Calculated properties

| compound | case | functional | remark | ⁷¹Ga C_Q [MHz] | electric field gradient asymmetry parameter |
|---|---|---|---|---|---|
| low-density amorphous InGaZnO4 (4.75 g/cm³) | Ga atom (neighbours O at 1.83, 1.86 and 1.89 Å; H at 1.54 Å; nearest metal Ga at 3.06 Å; 1.54 Å from the defect) at interstitial H (charge -1; as H on metal; nearest metals Ga at 1.5 Å and In at 3.3 Å) | HSE06 on r2SCAN geometries | such values missed their lab check; a learned potential made the glass; usually not the lowest form at this charge | -30.6 | 0.57 |